[DFT-r2SCAN] amorphous Hf54Si24Sr11Zr11 oxide (remark: a learned potential made the glass): static dielectric constant = 14.4
[DFT-r2SCAN] amorphous Al71Mg20Y9 oxide (remark: a learned potential made the glass): static dielectric constant = 9.14
[DFT-r2SCAN] amorphous silicon magnesium oxynitride (Si0.81Mg0.19O1.339N0.314) (remark: a learned potential made the glass): static dielectric constant = 5.77
[DFT-r2SCAN] amorphous Al0.64Si0.36O1.68 (remark: a learned potential made the glass): static dielectric constant = 6.74
[DFT-r2SCAN] amorphous Al0.39La0.37Mg0.24O1.38 (remark: a learned potential made the glass): static dielectric constant = 14.8
[DFT-r2SCAN] amorphous Se0.37S0.24Ge0.2As0.19 (remark: a learned potential made the glass): static dielectric constant = 8.08
[DFT-r2SCAN] amorphous Ta0.65Hf0.35O2.33 (remark: a learned potential made the glass): static dielectric constant = 17.1
[DFT-r2SCAN] amorphous La89Si11 oxynitride with 42% N (remark: a learned potential made the glass): static dielectric constant = 27.0
[DFT-r2SCAN] amorphous Si0.52B0.48O1.76 (remark: a learned potential made the glass): static dielectric constant = 3.61
[DFT-r2SCAN] amorphous Hf0.39Al0.21La0.2Ti0.2O1.79 (remark: a learned potential made the glass): static dielectric constant = 17.3
[DFT-r2SCAN] amorphous SiZrOx (Si:Zr = 92:8) (remark: a learned potential made the glass): static dielectric constant = 4.33
[DFT-r2SCAN] amorphous S0.56Sb0.26Ge0.18 (remark: a learned potential made the glass): static dielectric constant = 14.9
[DFT-r2SCAN] amorphous In0.34Ga0.29Sn0.27Si0.1O1.69 (remark: a learned potential made the glass): static dielectric constant = 13.3
[DFT-r2SCAN] amorphous hafnium lanthanum silicon oxynitride (Hf0.7La0.23Si0.07O0.884N0.667) (remark: a learned potential made the glass): static dielectric constant = 22.0
[DFT-r2SCAN] amorphous Si0.84Al0.1B0.06Ox (remark: a learned potential made the glass): static dielectric constant = 3.98